Formula  Space group  System  Method  μp at 900 K from AMSET [cm²/Vs]  Second-best-axis μp at 900 K computed with AMSET [cm²/Vs]  Ratio of POP to total scattering rate for holes in the pristine crystal at T = 900 K [%]  Polar optical phonon scattering rate of holes in the pure crystal at 900 K [per ps]  Hole mobility at p = 10¹⁹ cm⁻³ and 900 K (AMSET) [cm²/Vs]  p-type conductivity at p = 10¹⁹ cm⁻³ and 900 K (AMSET) [S/cm]
AlYLa2Te6  Cmc2_1  temperature: 900, bands: hse06, carriers: holes, doping: 19  AMSET without the carriers' screening of phonons (r²SCAN's bands fitted to HSE06's, with spin-orbit coupling)  5  4  95  286.0  4  7
SiC4  Pn-3m  temperature: 900, bands: hse06, carriers: holes, doping: 19  AMSET without the carriers' screening of phonons (r²SCAN's bands fitted to HSE06's, with spin-orbit coupling)  2  2  93  457.3  1  2